Computed values

| Compound | Symmetry | Method | Remark | Energy relative to the composition-weighted average of Ga2Se5 and Ga2S5 in their C2/m forms [meV per atom] |
|---|---|---|---|---|
| Ga2SeS4 | C2/m | HSE06+D3(BJ) | doubtful: the cell and its end members may not have kept one structure | -72.06 |